Calculated properties

Calculations on an ordered monolayer of the alcohol C4H10O (R-OH → RO* + H*, R = butyl, H* on a surface anion) on clean AlN(10-10) surface with r2SCAN+rVV10 on rev-vdW-DF2 geometries (remark: not checked against measurements; a small difference, which magnifies errors) yield an energy change per molecule added on taking the packing density from 2.59 to 3.24 per nm² (negative if energy is released) of -4.4 eV and an energy change per molecule added on taking the packing density from 3.24 to 4.32 per nm² (negative if energy is released) of -2.9 eV.

With optB88-vdW on rev-vdW-DF2 geometries, we obtain for an ordered monolayer of the carboxylic acid C12H22O2 (R-COOH → RCOO* + ½ H2, R = undec-10-enyl) on bare Rh(111) (remark: not checked against measurements; a small difference, which magnifies errors) an energy change per molecule added on taking the packing density from 4.02 to 4.60 per nm² (negative if energy is released) of -2.5 eV and an energy change per molecule added on taking the packing density from 4.60 to 5.36 per nm² (negative if energy is released) of -1.7 eV.